* hexagonal MgB<sub>2</sub>, for T = 600 K: r²SCAN frequency below which heat is carried (50%) 298 cm-1, frequency below which heat is carried (90%) 627 cm-1
* rhombohedral NpPa<sub>6</sub>N<sub>12</sub> (No. 148), for T = 600 K: r²SCAN frequency below which heat is carried (50%) 58 cm-1, frequency below which heat is carried (90%) 142 cm-1
* monoclinic ZnCu<sub>2</sub>SiTeSe<sub>3</sub> (No. 8), for T = 300 K: r²SCAN frequency below which heat is carried (50%) 32 cm-1, frequency below which heat is carried (90%) 71 cm-1
* Al<sub>5</sub>La<sub>3</sub>O<sub>12</sub> garnet, for T = 600 K: r²SCAN frequency below which heat is carried (50%) 55 cm-1, frequency below which heat is carried (90%) 160 cm-1
* LuTiO3 (Pnma), at 600 K: r²SCAN+U frequency below which heat is carried (50%) 60 cm-1, frequency below which heat is carried (90%) 356 cm-1
* monoclinic PdSeO<sub>3</sub> (No. 11), for T = 600 K: r²SCAN+rVV10 frequency below which heat is carried (50%) 51 cm-1, frequency below which heat is carried (90%) 208 cm-1
* huntite-type ErAl<sub>3</sub>B<sub>4</sub>O<sub>12</sub>, for T = 300 K: r²SCAN frequency below which heat is carried (50%) 113 cm-1, frequency below which heat is carried (90%) 305 cm-1
* cubic Cr<sub>2</sub>HgS<sub>4</sub> (No. 227), for T = 300 K: r²SCAN frequency below which heat is carried (50%) 57 cm-1, frequency below which heat is carried (90%) 195 cm-1
* tetragonal InFeCu<sub>2</sub>Se<sub>4</sub> (No. 121), for T = 300 K: r²SCAN frequency below which heat is carried (50%) 26 cm-1, frequency below which heat is carried (90%) 69 cm-1
* trigonal MgAg<sub>5</sub>SbO<sub>6</sub> (No. 163), for T = 300 K: r²SCAN frequency below which heat is carried (50%) 66 cm-1, frequency below which heat is carried (90%) 286 cm-1
* Ca2Mo3O8 (P63mc), at 300 K: r²SCAN+U frequency below which heat is carried (50%) 60 cm-1, frequency below which heat is carried (90%) 174 cm-1
* rhombohedral IrSr<sub>3</sub>O<sub>6</sub> (No. 148), for T = 600 K: r²SCAN frequency below which heat is carried (50%) 45 cm-1, frequency below which heat is carried (90%) 110 cm-1
* tetragonal TiSrN<sub>2</sub> (No. 129), for T = 600 K: r²SCAN frequency below which heat is carried (50%) 90 cm-1, frequency below which heat is carried (90%) 496 cm-1
* Rb3TlIn2O6 (C2/m), at 600 K: r²SCAN frequency below which heat is carried (50%) 56 cm-1, frequency below which heat is carried (90%) 142 cm-1
* Sr2Ge (Fm-3m), at 300 K: r²SCAN frequency below which heat is carried (50%) 53 cm-1, frequency below which heat is carried (90%) 100 cm-1
* rhombohedral ordered In<sub>0.2</sub>Ga<sub>0.8</sub>Sb (No. 160), for T = 600 K: r²SCAN+rVV10 frequency below which heat is carried (50%) 38 cm-1, frequency below which heat is carried (90%) 97 cm-1
* tetragonal Be<sub>4</sub>CdTe<sub>5</sub> (No. 119), for T = 600 K: r²SCAN+rVV10 frequency below which heat is carried (50%) 67 cm-1, frequency below which heat is carried (90%) 115 cm-1
* orthorhombic AgYBaTe<sub>3</sub> (No. 63), for T = 300 K: r²SCAN+rVV10 frequency below which heat is carried (50%) 30 cm-1, frequency below which heat is carried (90%) 91 cm-1
* trigonal CrLiS<sub>2</sub> (No. 164), for T = 600 K: r²SCAN frequency below which heat is carried (50%) 128 cm-1, frequency below which heat is carried (90%) 199 cm-1
* hexagonal Rh<sub>3</sub>W (No. 194), for T = 300 K: r²SCAN frequency below which heat is carried (50%) 119 cm-1, frequency below which heat is carried (90%) 195 cm-1
* orthorhombic BaGeSe<sub>3</sub> (No. 64), for T = 300 K: r²SCAN+rVV10 frequency below which heat is carried (50%) 29 cm-1, frequency below which heat is carried (90%) 98 cm-1
* clinosafflorite (CoAs<sub>2</sub>), for T = 300 K: r²SCAN frequency below which heat is carried (50%) 94 cm-1, frequency below which heat is carried (90%) 207 cm-1
* orthorhombic Ca<sub>2</sub>Ge, for T = 600 K: r²SCAN frequency below which heat is carried (50%) 53 cm-1, frequency below which heat is carried (90%) 148 cm-1
* CrTeS (P3m1), at 300 K: r²SCAN+rVV10 frequency below which heat is carried (50%) 43 cm-1, frequency below which heat is carried (90%) 82 cm-1